According to r2SCAN+rVV10, the reaction F* + H* → HF(g) (recombinative desorption) at two bonded surface atoms (Si-F and Si-H) on otherwise H-passivated Si(110) surface (cell cross-section 1.25 nm² parallel to the surface) has a F-H distance at the transition state (a bond that the reaction forms) of 1.06 Å, a Si-H distance at the transition state (a bond that the reaction breaks) of 2.04 Å, a Si-F distance at the transition state (a bond that the reaction breaks) of 1.97 Å and a lower bound on the transition state's imaginary frequency of 386 cm-1.